DFT-r2SCAN predicts that orthorhombic CuOI in Pna2_1 (remark: doubtful: it includes the strain energy of another functional's geometry) has an E_f of -0.41 eV/atom. optB86b-vdW gives YScAl2N4 in I-4m2 a directionally averaged hole effective mass (harmonic mean) of 0.442 m0. optB88-vdW gives orthorhombic In5Au in Cmmm (remark: doubtful: it includes the strain energy of another functional's geometry) an E_f of 0.01 eV/atom. DFT-r2SCAN predicts that tetragonal AuZnTa6 in P4/mmm has a ρ_calc of 16.07 g/cm^3, an average nearest-neighbour interatomic distance of 2.821 Å, an a of 3.359 Å, a c lattice constant of 24.69 Å and a mean distance between the zinc site and the 14 closest atoms of 2.993 Å. DFT-r2SCAN gives ilmenite NiTiO3 in R-3 (at 12 GPa) a computed band gap of 2.00 eV. Stillinger-Weber (force field) predicts that rhombohedral Zn3Hg2STe4 in R3m has a C44 of 18.28 GPa, a Hill-averaged Poisson ratio of 0.350, a vL (polycrystal) of 3.352 km/s, a transverse wave speed cT in a polycrystalline solid of 1.609 km/s and a Debye temperature from elastic constants of 176.9 K. PBEsol+DMFT predicts that HfV2N2 in Immm (on the lattice of HfTi2N2) has a largest paramagnetic-state d-shell local moment at long times of 0.371 Bohr magnetons, a maximum instantaneous local moment of a d shell of 1.846 Bohr magnetons and a QP mass enhancement of 1.407. DFT (LDA) gives monoclinic TiZrSe4 in P2/m an electronic density of states near the Fermi level (within about 0.2 eV) of 0.254 states/eV per atom. HSEsol gives rhombohedral Ga2Mg3O6 in R3m (on the lattice of Mg3In2O6) (remark: doubtful) a directionally averaged hole effective mass (harmonic mean) of 2.776 m0. DFT-PBEsol predicts that monoclinic ZnCdPb2Se4 in Pm has a directionally averaged hole effective mass (harmonic mean) of 0.549 m0. r2SCAN-L predicts that trigonal Bi2K3Cs3 in P3m1 has a computed band gap of 0.19 eV. DFT-r2SCAN predicts that Ca3MgW4O16 in C2 (remark: doubtful) has an electron band mass of 3.52 m0. DFT-HSE06 gives tetragonal Ga2NiCuZr8 in P422 a cell volume per atom of 19.6 Å3/atom. OFR2 predicts that ThCu2Sb2 in P-3m1 has a cell volume per atom of 23.0 Å3/atom. PBEsol+D3(BJ) predicts that Al2ZnO4 spinel in Fd-3m (+3.6% biaxial strain in the (111) plane, other dimensions held) has a computed smallest direct gap of 3.256 eV. SOGGA11 predicts that monoclinic PtTiZrHfS8 in P2/m has a computed smallest direct gap of 0.499 eV. DSH gives rhombohedral Al2PAs in R3m (-2.4% biaxial strain in the (10-10) plane) a computed band gap of 1.96 eV. DFT-HSE06 gives Fe4Sb4Se3S in P1 (at 10 GPa) a computed band gap of 1.27 eV. DFT-HSE06 predicts that monoclinic RuBaO3 in P2_1/m has a computed band gap of 1.45 eV. Measurements on ZrN (Fm-3m) find a Debye temperature of 515 K (B1, calorimetric, computed per mole of metal atoms only, low-temperature specific heat). MACE-MPA-0 (machine-learned potential) gives rock-salt ZrN a vL (polycrystal) of 7.667 km/s, a transverse wave speed cT in a polycrystalline solid of 4.220 km/s and a Debye temperature from elastic constants of 607.6 K. DFT-r2SCAN gives RbAg2AuS2 in C2/c a cell volume per atom of 28.4 Å3/atom. DFT-r2SCAN gives monoclinic SnAu2SbBi2 in Cm (at 3 GPa) (remark: doubtful: the k-mesh, or the interpolation on it, may be too coarse) an electronic density of states near the Fermi level (within about 0.2 eV) of 0.333 states/eV per atom. r2SCAN+rVV10 gives trigonal GaIn3N3Sb in P3m1 (+1.5% uniaxial strain along [0001]) a cell volume per atom of 18.6 Å3/atom. HSE06+D3 gives monoclinic C4H4O2 in P2_1 (at 0.5 GPa) (remark: doubtful: two programs disagree under rVV10) a directionally averaged hole effective mass (harmonic mean) of 2.564 m0. MACE-MPA-0 (machine-learned potential) predicts that tetragonal Ag2Rh4HfSi in P4/mmm has a cell volume per atom of 15.3 Å3/atom. HSE03 predicts that HfTi2PdNi3P4 in Pm has an electronic density of states near the Fermi level (within about 0.4 eV) of 0.212 states/eV per atom. EAM (force field) gives cubic NiCuCoTi in F-43m (remark: without LO-TO splitting) a highest-frequency Γ mode without LO–TO splitting of 290 cm⁻¹. PET-OMat-S (machine-learned potential) gives tetragonal SnNi6Cr in P4/mmm (-1% uniaxial strain along [001]) an E_strain of 0.518 meV per atom and a uniaxial stress (+ tensile, − compressive) of -1.355 GPa. BEEF-vdW gives orthorhombic Al5AgMoNb in Pmm2 a cell volume per atom of 16.0 Å3/atom. PET-OMAD-S+D3(BJ) (machine-learned potential) gives Ga2IBr in C2/m an E_f of -0.58 eV/atom. HISS gives monoclinic C13H10N4O5 in C2 (-3% biaxial strain in the (010) plane) (remark: doubtful) a directionally averaged hole effective mass (harmonic mean) of 3.028 m0. SCAN gives orthorhombic CoMoGe in Pnma (at 6 GPa) a computed band gap of 0.00 eV.